{"compound": "PdSi", "space_group": "Pnma", "system": "free-standing 0.73 nm diameter [100] nanowire, 16 atoms per repeat, as Pd8Si8", "method": "r2SCAN meta-GGA", "remark": "this method missed its lab check on elements' work functions; partly reconstructed from the ideal cut", "electron work function [eV]": 4.62}
{"compound": "initially unpassivated tungsten (110) surface with bromine adsorbed to an areal density of 3.5 atoms/nm²", "system": "0.85 nm² cell", "method": "RPBE//r2SCAN+rVV10", "remark": "r2SCAN+rVV10 missed its lab check on level shifts", "electronic work function [eV]": 4.09, "work function change relative to the unmodified surface [eV]": -0.56}
{"compound": "titanium disilicide", "space_group": "#63", "system": "freestanding 1.23-nm-diameter nanowire oriented along the [001] direction, 30 atoms per repeat, as Ti10Si20", "method": "PBEsol on rescaled r2SCAN geometries", "remark": "this method missed its lab check on elements' work functions", "electron work function [eV]": 3.97}
{"compound": "Ru₂Al₃", "space_group": "#139", "system": "freestanding 0.65 nm (110) film, 3 atomic layers", "method": "PBEsol on rescaled r2SCAN geometries", "remark": "this method missed its lab check on elements' work functions", "electron work function [eV]": 4.63}